Simulation summary

| crystal | space group | case | method | remark | result |
|---|---|---|---|---|---|
| 2H-aluminum nitride | - | complex formed by the nitrogen self-interstitial and substitutional silicon on the aluminum site, charge -1, spin 1/2, about C1 symmetry, nucleus: N with 1 Si at 1.82 Å and 3 Al at 1.89 to 1.90 Å, 1.82 Å from the atom with the most spin, mean of 2 alike | DD-PBE0 on HSE06 geometries | this charge is never the stable one | isotropic ¹⁴N hfcc 45.7 MHz; dipolar hyperfine coupling T of ¹⁴N (A∥ = A_iso + 2T) 3.11 MHz; ¹⁴N nuclear quadrupole coupling constant 0.85 MHz; net spin within the atom's Voronoi cell 0.079 electrons |
| wurtzite BeO | P63mc | In migration by the interstitial mechanism, path: the lowest for long-range travel, charge +1 | hybrid DFT (HSE06) | not checked against measurements | barrier height for migration 2.39 eV |
| beryllium-doped HfO2 in the polar Pca2_1 phase, Be on 3.12% of cation sites with compensating V_O on 1.56% of O sites | - | (001) thin film, -2% epitaxial strain, one Hf31BeO63 SQS supercell, lowest unconstrained path found for ferroelectric switching of 32 f.u. | DFT (PBEsol) | not checked against measurements; the path passes a structure below both polar states | energy barrier for polarization reversal 36.2 meV per formula unit |
| diffusion of the pair of substitutional Al and a vacancy on Si sites along the (011) twin boundary in C54 TiSi2 | - | a shortest, c longest | DFT (r2SCAN) | not checked against measurements | segregation energy referenced to the identical defect in bulk TiSi2 (negative values favor segregation) -0.44 eV |
| adsorbed Ir monomer on ML 1T-HfSe2 | - | - | transition-state theory on rev-vdW-DF2 | the same calculation in r2SCAN+rVV10 missed its lab check on barriers; the prefactor is assumed, and may be tenfold off | Γ_hop per path in the easiest direction at 25 °C 25000 s⁻¹; Γ_hop per path in the easiest direction at 100 °C 1.5e+06 s⁻¹; Γ_hop per path in the easiest direction at 250 °C 1.8e+08 s⁻¹; Γ_hop per path in the easiest direction at 400 °C 2.7e+09 s⁻¹ |
| In-Ga-O in the amorphous phase (In:Ga at. ratio 1:1) | - | O atom (neighbours Ga at 1.91 Å (which has 5 O), In at 2.09 Å (6 O), In at 2.11 Å (5 O)), undefected host, quenched structure no. 5, broadening width 1 eV, energies corrected to reproduce the experimental peak in ZnO | r2SCAN with half a core hole | not checked against measurements; a learned potential made the glass | oxygen K-edge photoabsorption cross section at peak 1 of 2 1.07 Mb; oxygen K-edge photoabsorption cross section at peak 2 of 2 1.07 Mb |
| reaction AlH2(acac)* → AlH2* + acac* on Al/Cu-terminated η2-CuAl(001) (axes b < c < a) | - | acac: acetylacetonate | rev-vdW-DF2 | this method missed its lab check; no saddle was found on the path | barrier along the proposed path, relative to the adsorbed reactant 1.39 eV; energy of the highest point on the proposed path relative to the gas-phase reactant -1.32 eV |
| F/W(100) with 5.0 F atoms nm⁻² adsorbed on the originally clean surface | - | removal of one surface atom as WF(g), 0.80 nm^2 surface supercell | rev-vdW-DF2//r2SCAN+rVV10 | not checked against measurements; an upper bound; r2SCAN+rVV10's magnetism here may be an artefact | removal energy of the most easily removed site found, with surface species providing any ligands 8.66 eV |
| amorphous InGaZnO4 quenched at 3 K/ps | - | O atom (bonded to 2 In and 1 Zn; 1.54 Å from the defect) at interstitial H (charge +1; as a hydroxyl; nearest metals Ga at 2.2 Å, Zn at 2.4 Å, Zn at 2.4 Å, Zn at 2.5 Å and In at 2.7 Å) | DFT (r2SCAN) | not checked against measurements; a learned potential made the glass; without the cell's charged background, about 0.2 eV higher per unit of positive charge; with the core hole its sign may differ | initial-state O 1s core-level binding energy shift relative to the O average in the defect-free film -0.04 eV; O 1s BE shift (initial state only, same atom, defective minus pristine) 0.37 eV |
| a-InGaZnO (In:Ga:Zn = 3:1:1) | - | O atom (bonded to 2 In and 1 Ga; 2.77 Å from the defect) at interstitial H (charge -1; as H on metal; nearest metals Zn at 1.6 Å, Ga at 1.8 Å, In at 3.1 Å, In at 3.3 Å and In at 3.3 Å) | DFT (r2SCAN) | such values missed their lab check; a learned potential made the glass; usually not the lowest form at this charge | oxygen-17 quadrupolar coupling C_Q 4.82 MHz; η (EFG) 0.49 |
| amorphous Ga2O3 | - | O atom (bonded to 3 Ga at 1.84 to 1.96 Å), defect-free, quenched sample 5 | LAK on r2SCAN geometries | such values missed their lab check; a learned potential made the glass | oxygen-17 quadrupolar coupling C_Q 5.67 MHz |
| reaction Ru(hfac)2(CO)2* → Ru(CF3C(O)CC(CF3)O)(hfac)(CO)2* + H* on Ru(0001) precovered with 0.6 hfac per nm² | - | 1.59 nm² cell, hfac: hexafluoroacetylacetonate | optB88-vdW//rev-vdW-DF2 | the same calculation in rev-vdW-DF2 missed its lab check on clean surfaces' barriers | transition-state energy relative to that on the clean surface, both referenced to the gas phase -0.39 eV |
| inward diffusion of N at the Al-terminated Al3Ti(110) surface | - | the most weakly bound atom of an adsorbed layer of 5.7 N atoms/nm² (4 per cell), with the others left on the surface, from its most stable site up to 2.15 Å deep to that 2.15 to 5 Å deep | RPBE + harmonic transition-state theory on rescaled rev-vdW-DF2 geometries and vibrations | not checked against measurements; a lower route may have been missed | log₁₀[k(200 °C)/s⁻¹] 1.4; log₁₀[k(300 °C)/s⁻¹] 3.4; log₁₀[k(400 °C)/s⁻¹] 4.8 |
| GaN(0001):Cl (3 Cl per 4 top Ga) | - | etch step *GaCl + HF(g) → *GaCl-F + H (on 1 N) (HF splitting its H-F bond), 1.05 nm² cell, Ga site starting with 1.94, 1.95 and 1.97 Å bonds to N and one 2.17 Å bond to Cl | RPBE//r2SCAN+rVV10 | not checked against measurements; the polar slab has an unscreened field | reactant adsorption energy before reaction (negative means binding) 0.24 eV; energy of the product relative to the separated reactants 1.18 eV |
| In-Ga-O in the amorphous phase (In:Ga at. ratio 1:2) | - | O atom (neighbours Ga at 1.86 Å (which has 5 O), Ga at 1.90 Å (5 O), In at 2.09 Å (5 O)), undefected host, quenched structure no. 8, broadening width 1 eV, energies corrected to reproduce the experimental peak in ZnO | LAK with a full core hole on r2SCAN geometries | not checked against measurements; a learned potential made the glass | oxygen K-edge photoabsorption cross section at peak 1 of 5 1.11 Mb; oxygen K-edge photoabsorption cross section at peak 2 of 5 0.80 Mb; O K-edge XAS peak height (absolute cross section, 3rd of 5 peaks) 0.70 Mb; absolute height of the 4th of 5 oxygen K-edge XAS peaks 0.46 Mb; absolute height of the 5th of 5 oxygen K-edge XAS peaks 0.50 Mb |
| N(CH3)2* → CH3N* + CH3* on aluminum-terminated D0₂₃-phase ZrAl3(110) | - | - | harmonic transition-state theory on optB88-vdW//rev-vdW-DF2 | the same calculation in rev-vdW-DF2 missed its lab check on barriers | lg(k_fwd/s⁻¹) at 200 °C -6.7; lg(k_fwd/s⁻¹) at 300 °C -3.0; lg(k_fwd/s⁻¹) at 400 °C -0.4; log10 kb (s⁻¹ per site, unit coverages) at 300 °C -7.0 |
| a-InGaZnO (In:Ga:Zn = 1:4:1) | - | O atom (bonded to 2 In and 2 Ga at 1.87 to 2.33 Å), sample 5, generated by quenching, no defect introduced | LAK on r2SCAN geometries | such values missed their lab check; a learned potential made the glass | oxygen-17 quadrupolar coupling C_Q -2.64 MHz |
| adsorbed CH2CH2OH on Mo(110) with preadsorbed CH2CHCHCH2 at 1.8 per nm² | - | cell cross-section 1.12 nm^2 | rev-vdW-DF2 | the layer has a lower arrangement that the search missed | Bader charge on the adsorbate (net) -0.56 e; ΔΦ (after minus before adsorption) -0.52 eV; ω_max of the adsorbate (harmonic) 3466 1/cm |
| a-InGaZnO (In:Ga:Zn = 4:1:1) | - | O atom (neighbours Ga at 1.83 Å (which has 4 O), In at 2.08 Å (6 O), In at 2.12 Å (5 O); 2.74 Å from the defect) at interstitial H (charge -1; as H on metal; nearest metals Zn at 1.6 Å, In at 2.4 Å, Ga at 2.9 Å, In at 3.0 Å and In at 3.0 Å) | DFT (r2SCAN) | such values missed their lab check; a learned potential made the glass; usually not the lowest form at this charge | oxygen-17 quadrupolar coupling C_Q 5.37 MHz; η (EFG) 0.69 |
| added helium atom in amorphous W2N | - | average over simulation cells, without tunneling correction | PBEsol + harmonic transition-state theory on rescaled r2SCAN geometries and vibrations | not checked against measurements; leaves out a cell with no converged saddle; for H in metallic glasses such barriers are mostly above the measured ones; a learned potential made the glass; may be off by several orders of magnitude | log₁₀ D (D in m²/s) at 25 °C -59.9; log₁₀ D (D in m²/s) at 100 °C -49.2; log₁₀ D (D in m²/s) at 400 °C -30.2 |
| B_i point defect near the SiO2-on-Si3N4 interface | - | 1.1 Å into the amorphous Si3N4 from interface 2, bonded to 1 N + 2 O at charge +3, bonded to 1 N + 1 O + 1 Si at charge -1 | DFT (r2SCAN) | one site in one model; a metastable level in HSE06; the glass itself may hold the carrier; includes a wider rearrangement of the stack; its rebonding leaves an atom further out short of a bond; the defect moves or rebonds away from this site; the same calculation in HSE06 missed its lab check | Fermi level above the amorphous Si3N4 VBM at which charge states +2 and +1 have equal formation energy 0.02 eV |
| otherwise uncovered Si0.5Ge0.5(001)-2×1, commensurate with the silicon lattice at −2.0% strain | - | reaction SiHCl* → SiH* + Cl* (decomposition of an adsorbed fragment; the group's Cl moves to a surface Si atom that is two bonds from its site) bridging the two atoms of one dimer (Si and Si), periodic surface cell, 2.36 nm² | r2SCAN+rVV10 | one random arrangement of the alloy | transition-state interatomic distance of the Cl–Si bond made in the reaction 2.22 Å; transition-state interatomic distance of the Si–Cl bond broken in the reaction 2.60 Å; lower bound on the imaginary frequency of the transition state 111 1/cm |
| TaN(001)/a-Al2O3/TaN(001) MIM structure with 4.8 added oxygen atoms per nm² | - | added O atom (bonded to 1 Ta at 1.77 Å and 1 Al at 1.91 Å with an angle of 168°; 2.0 Å into the amorphous Al2O3 from the electrode's outer plane) at interstitial O (2.0 Å into the amorphous Al2O3 from the electrode's outer plane) in a stack | DFT (r2SCAN) | one small model of the interface; the stack has a lower, rebuilt form; includes a wider rearrangement of the stack; atoms move off their sites | Bader atomic charge QB(O) in the electronic ground state -1.19 e; electron gain on the core-hole atom in bands within about 1 eV of the Fermi level 0.00 |
| ZrSi2 (zirconium disilicide) | Cmcm | substitutional rhodium on the zirconium site | PBEsol on r2SCAN geometries | not checked against measurements | defect formation energy of dissolved Rh, chemical potentials fixed by bulk Rh and bulk Zr 2.23 eV |